crystal & symmetry & functional & result \\
\hline
K$_{3}$SnSe$_{3}$ & P2$_{1}$/c & r²SCAN+rVV10 & 11 component of the elastic stiffness tensor in Voigt notation 30.9 GPa; 12 component of the elastic stiffness tensor in Voigt notation 13.1 GPa; 13 component of the elastic stiffness tensor in Voigt notation 14.1 GPa; 22 component of the elastic stiffness tensor in Voigt notation 34.5 GPa; 23 component of the elastic stiffness tensor in Voigt notation 11.6 GPa; 33 component of the elastic stiffness tensor in Voigt notation 42.6 GPa \\
Ag$_{5}$ZnAl$_{6}$ & C2/m & r²SCAN & 46 component of the elastic stiffness tensor in Voigt notation -12.3 GPa \\
Ba$_{4}$Sn$_{3}$O$_{10}$ & I4/mmm & r²SCAN & 11 component of the elastic stiffness tensor in Voigt notation 248 GPa; 12 component of the elastic stiffness tensor in Voigt notation 74.9 GPa; 13 component of the elastic stiffness tensor in Voigt notation 80.0 GPa; 33 component of the elastic stiffness tensor in Voigt notation 236 GPa; 44 component of the elastic stiffness tensor in Voigt notation 64.3 GPa; 66 component of the elastic stiffness tensor in Voigt notation 88.1 GPa \\
demicheleite-(Cl) (BiSCl) & - & r²SCAN+rVV10 & 44 component of the elastic stiffness tensor in Voigt notation 17.1 GPa; 55 component of the elastic stiffness tensor in Voigt notation 19.9 GPa; 66 component of the elastic stiffness tensor in Voigt notation 8.8 GPa \\